At the r2SCAN+rVV10 level, CsRbNaAs (space group P-3m1) shows an electron density of states mass of 0.18 m_e, an effective density of conduction states at 300 K of 1.9e+18 per cm³, a distance to the next conduction band of 1.78 eV, a hole mass of 3.9 m_e, a hole density of states mass of 12 m_e and an effective density of valence states at 300 K of 1e+21 per cm³.
According to r2SCAN, orthorhombic LiY(CN<sub>2</sub>)<sub>2</sub> (space group #60) has a computed least direct gap of 4.08 eV.
At the r2SCAN+rVV10 level, monoclinic Rb<sub>2</sub>KAs<sub>2</sub> (space group #15) shows a nearest neighbours (As–As) of 2.40 Å, a nearest neighbours (K–As) of 3.37 Å and a nearest neighbours (Rb–As) of 3.53 Å.
According to r2SCAN, monoclinic Nb<sub>2</sub>Co<sub>3</sub>Ir<sub>3</sub> (space group #6) has a states at the Fermi level of 0.47 per eV per atom.
At the r2SCAN+U level, MgCo3MnO8 (space group C2) shows a Neel temperature of 3.6 K, a mean field temperature of 30 K and a Curie Weiss temperature of -5.3 K.
At the r2SCAN level, monoclinic Mg<sub>2</sub>ZnGa (space group #11) shows a plasma frequency of 6.86 eV, a rms Fermi velocity of 11.1 ×10⁵ m/s, a resistivity times mean free path of 12.3 ×10⁻¹⁶ Ω m², a lowest plasma frequency of 4.76 eV, a highest plasma frequency of 8.37 eV and a resistivity times mean free path along best axis of 9.20 ×10⁻¹⁶ Ω m².
At the r2SCAN level, monoclinic RbLiBeH<sub>4</sub> (space group #11) shows a hole mass (along b) of 2.3 m_e, a hole mass (at 5° from c) of 3.0 m_e and a hole mass (at 5° from the normal to the bc plane) of 13 m_e.
According to r2SCAN, ScAu2Zn2Ga (space group P-3m1) has an electrons per atom (filled shells, Sc 3d) of 2.1, a band centre from the Fermi level (filled shells, Sc 3d) of -2.32 eV, an electrons per atom (filled shells, Au 5d) of 9.7, a band centre from the Fermi level (filled shells, Au 5d) of -5.25 eV, an electrons per atom (filled shells, Zn 3d) of 10 and a band centre from the Fermi level (filled shells, Zn 3d) of -7.80 eV.
According to HSE06, hexagonal BaYbSi<sub>4</sub>N<sub>7</sub> (space group #186) has a computed band gap of 3.6 eV.
At the r2SCAN+rVV10 level, monoclinic Ba<sub>6</sub>AsTe<sub>2</sub>I<sub>3</sub> (space group #12) shows an energy of formation of -1.8 eV/atom.
At the r2SCAN level, MgSc2Hf3N6 (space group C2/m) shows an interband ε2 (0.5 eV) of 4.5, an interband ε2 (0.75 eV) of 12, an interband ε2 (1 eV) of 3.6, an interband ε2 (1.25 eV) of 2.4, an interband ε2 (1.5 eV) of 1.3 and an interband ε2 (2 eV) of 0.52.
According to r2SCAN, tetragonal GdCo<sub>2</sub>Si<sub>2</sub> (space group #139) has a colour CIELAB (L*) of 72, a colour CIELAB (a*) of 1, a colour CIELAB (b*) of 1 and a colour CIELAB (C*) of 2.